Simulation summary

Q: What does LDA give for a neutral Ge_Si center (site 1 of 7) in GeSi7 (Pm) (in the germanium-rich limit, using a cell of 32 atoms) (remark: doubtful: it includes the strain energy of another functional's geometry)?
A: The defect formation energy is 0.03 eV.

Q: What does WC give for a neutral V_Rh center in Rh2O3 (R-3c) (in the oxygen-rich limit, using a cell of 40 atoms) (remark: doubtful: it includes the strain energy of another functional's geometry)?
A: The defect formation energy is -0.62 eV.